DFT results

[r²SCAN] amorphous In-Ga-O with In:Ga = 2:1, H atom (of a hydroxyl; nearest O at 1.009 and 1.62 Å; its O has Ga at 1.98 Å (which has 3 O), In at 2.28 Å (5 O), In at 2.30 Å (6 O)) at interstitial H (charge -1; as a hydroxyl; nearest metals Ga at 2.4 Å, In at 2.7 Å, In at 2.8 Å, In at 2.8 Å and In at 3.2 Å) (remark: such values missed their lab check, which had only other elements; a learned potential made the glass; it may ionize in a larger cell; metals trap two of the electrons, and in HSE06 such forms are almost never as stable as charge +1): ²H quadrupole coupling constant C_Q = 0.175 MHz, EFG asymmetry parameter η = 0.07
[HSE06 (relaxed in HSE06)] O-site vacancy in amorphous quaternary In–Ga–Zn–O, In:Ga:Zn = 2:3:1, model 6 (174 atoms/cell) (remark: a learned potential made the glass; not checked against measurements; the RPA puts such levels lower in energy): Ec − E(+2/0), lowest-energy site for each charge state = -0.13 eV
[HSE06 on r²SCAN geometries] amorphous In-Ga-Zn oxide (In:Ga:Zn = 2:1:1), O atom (bonded to 1 Ga and 2 Zn; 3.19 Å from the defect) at interstitial H (charge +1; as a hydroxyl; nearest metals Zn at 2.2 Å, Ga at 2.4 Å, Zn at 2.4 Å, In at 2.6 Å and In at 2.8 Å) (remark: such values missed their lab check; a learned potential made the glass; the sign means little, as η is near 1): ¹⁷O quadrupole coupling C_Q (eQV_zz/h) = 4.68 MHz
[r²SCAN+rVV10] methylated amorphous SiO₂ as a model for SiOCH, with 2.8 Si–CH₃ nm⁻² and 1.4 OH nm⁻², reaction imidazole → N2C3H3* + H* (by N-H scission, opening one of the surface's Si-O bonds), simulation cell cross-section 1.45 nm² (remark: one patch of a glass that a learned potential made; the slab may have a lower form): dTS(H–O) of the bond formed in the reaction = 1.07 Å, dTS(N–Si) of the bond formed in the reaction = 2.26 Å, N–H separation at the saddle point for the bond that breaks = 1.45 Å, O–Si separation at the saddle point for the bond that breaks = 1.83 Å, lower bound on the imaginary frequency of the transition state = 373 cm-1
[r²SCAN on HSE06 geometries] InGaZnO₄ (P2/m), magnesium substitutional on zinc paired with zinc on the gallium site, Ga and Zn ordered in rows, charge 0, spin 1/2, about C1 symmetry, nucleus: Mg with 5 O at 1.96 to 2.10 Å, part of the defect, 2.04 Å from the atom with the most spin (remark: the isotropic part lacks core polarization): A_iso(²⁵Mg) = 2.13 MHz, magnesium-25 anisotropic HFCC b defined by A∥ = a_iso + 2b = -0.15 MHz
[RPBE ΔSCF on r²SCAN+rVV10 geometries] bare RuAl(110) surface, C atom (in C2H5N; bonded to 2 H and N, and to Ru of the surface) of reacted Ta(NMe2)5 (split into C8H24N4Ta (on Al and Ru), C2H5N (on Al and Ru) and H (on Ru)), surface coverage 1.00 nm⁻² (remark: not checked against measurements; other products may be lower): ΔBE(C 1s) vs. C bonded to 3 H and N in Ta(NMe2)5(g), after adding the work function Φ of the adsorbate-free surface = -1.08 eV
[HISS] O-site vacancy in amorphous quaternary In–Ga–Zn–O, In:Ga:Zn = 2:1:2, realization no. 7 of the 161-atom cell, electron chemical potential at the CBM, atomic reference ½O₂ (remark: a learned potential made the glass; not checked against measurements; the highest saddle's energy is only estimated): formation energy of the most stable site plus percolation barrier for migration, charge +2 = 4.15 eV
[r²SCAN] chlorine-on-oxygen substitutional defect in amorphous indium-gallium-zinc oxide (In:Ga:Zn molar ratio of 1:3:6), EF = E_CBM, μ referenced to ½Cl₂ and ½O₂ (remark: a learned potential made the glass; not checked against measurements; some of its traps are shallow in r2SCAN, and may ionise in a larger cell): root-mean-square deviation of the formation energy from its site average, charge -1 = 0.93 eV
[PBEsol (partly with r²SCAN force constants) + T-matrix and Boltzmann transport] alpha-Al₂O₃ (R-3c), nitrogen substitutional on oxygen, charge state -1, free-carrier scattering neglected, defect concentration 1 × 10²⁰ cm⁻³, directionally averaged (remark: the same calculation in r2SCAN missed its lab check on dopants that give free carriers; the defect's scattering is probably a little low): phonon thermal conductivity kph at 300 K for a Casimir length of 20 nm = 12.2 W/mK, phonon thermal conductivity kph at 300 K for a Casimir length of 100 nm = 20.4 W/mK, phonon thermal conductivity kph at 300 K for a Casimir length of 1000 nm = 30.0 W/mK
[B2GP-PLYP-D3(BJ)//ωB97X-D3(BJ)] gas-phase dissociation InHMe → InMe + H (remark: not checked against measurements): bond dissociation energy D_0 = 1.25 eV
[r²SCAN+rVV10//rev-vdW-DF2] CH₃NH₂* dissociation into CH₃NH* and H* on the Si-terminated C49-TiSi₂(021) surface (a < c < b) (remark: the same calculation in rev-vdW-DF2 missed its lab check): energy barrier for the surface reaction from the adsorbed initial state = 0.61 eV, apparent activation energy relative to the gas-phase reactant = -0.51 eV
[r²SCAN-D4//ωB97X-D3(BJ)] gaseous PO(OMe), name: methoxooxophosphorus (remark: not checked against measurements): vertical IP = 10.55 eV, adiabatic IP = 10.18 eV, EA_adiab = 0.42 eV, anion VDE = 0.83 eV